According to GGA-PBEsol, YCuIn (P63/mmc) has a formation energy of -0.40 eV/atom.

At the HSE level, BaCu4As2 (Cmmm) (at 20 GPa) shows a calculated band gap of 0.00 eV.

According to r²SCAN, Cu2Sc2STe3 (C2) has a formation energy of -0.99 eV/atom.

At the Stillinger-Weber (force field) level, HgZn3S2Se2 (Pm) (uniaxially strained by +3% along [100]) shows a volume of 22.8 Å³/atom.

According to HSE, V5Pt3 (P-4m2) has a volume of 13.8 Å³/atom.

According to r²SCAN, GdCuOSe (P4/nmm) (uniaxially strained by +1.5% along [100]) has a largest spin moment on one atom of 6.911 μB, an energy relative to the unstrained cell of 1.740 meV/atom and a uniaxial stress, positive in tension of 2.222 GPa.

At the HISS level, Co2FeAl (Fm-3m) (-2% biaxial strain in the (001) plane) (remark: without LO-TO splitting) shows a highest zone-center phonon of 367 cm-1.

According to SCAN+rVV10, ordered Sc0.5Ga0.5N (R-3m) ([11-20] axis strained by +2.4%, remaining dimensions unchanged) has a calculated band gap of 1.79 eV.

At the r2SCAN+D3(BJ)-ATM+SOC level, YInSbAsO8 (I-4m2) shows a hole mass (harmonic mean over directions) of 1.879 m_e.

At the SevenNet-l3i5 (machine-learned potential) level, Rh4Sn3Pb5 (P-43m) (+1.2% uniaxial strain along [110]) shows an energy relative to the unstrained cell of 0.390 meV/atom and a uniaxial stress, positive in tension of 0.437 GPa.

According to r²SCAN, KAgTe (P63/mmc) has an electron effective mass of 0.11 m_e.

According to MACE-MPA-0 (machine-learned potential), LiTiPtGa (F-43m) has a formation energy of -0.78 eV/atom.